Simulation summary

* C₂₂H₄F₈O₂ (P1̄): r2SCAN+SOC spin splitting ΔEVB 0.00 meV, α (VB spin splitting) 0.00 eV Å, conduction-band spin splitting 0.00 meV, spin-splitting parameter α of the conduction band 0.00 eV Å
* Li₂Cu₂HfS₄ (C2/m): r2SCAN+SOC spin splitting ΔEVB 0.00 meV, α (VB spin splitting) 0.00 eV Å, conduction-band spin splitting 0.00 meV, spin-splitting parameter α of the conduction band 0.00 eV Å
* NaMgHgSb (F4̄3m): r2SCAN+SOC spin splitting ΔEVB 86 meV, conduction-band spin splitting 340 meV
* Ca2WO5 (P21/c): r2SCAN+SOC spin splitting ΔEVB 0.00 meV, α (VB spin splitting) 0.00 eV Å, conduction-band spin splitting 0.00 meV, spin-splitting parameter α of the conduction band 0.00 eV Å